* rhombohedral BiGeScTe4 (R3m, rhombohedral), two-dimensional (2D) nanosheet, thickness 1 layer: r²SCAN (remark: doubtful) ionization energy 6.00 eV
* orthorhombic AsGa3P2 (Imm2, orthorhombic), (010) surface, 17.8 Å thick film: revPBE ionization energy 4.96 eV